Compound  Functional  Remark  Bond dissociation energy at 0 K [eV]
gas-phase dissociation RuCp(SiH3)(CO)2 → Ru(SiH3)(CO)2 + Cp  r2SCAN-D4//ωB97X-D3(BJ)  not checked against measurements  4.50